First-principles data

Task: estimate the PBE0-D3(BJ) on r2SCAN+rVV10 geometries result for the reaction In-O + H2O → In-OH + H-O of one molecule with one In-O bond in InGaZnO4 in the amorphous state (at one 2.09 Å bond picked as typical, with the attacked In bonded to 5 O, and the leaving O to 1 Ga, 1 Zn and 1 In at angles of 102° and 137° to the bond) (remark: a learned potential made the glass; the attacked bond doesn't fully break; the search may have missed a lower form).
Answer: calculated Γ-point band gap of the product supercell 3.40 eV

Q: What does HSE06 (relaxed in HSE06) give for an O vacancy in amorphous In-Ga-Zn oxide (In:Ga:Zn = 3:1:1) (168-atom sample no. 6) (remark: a learned potential made the glass; not checked against measurements)?
A: The E_m (long-range, from the deepest site), q = +2 is 1.80 eV.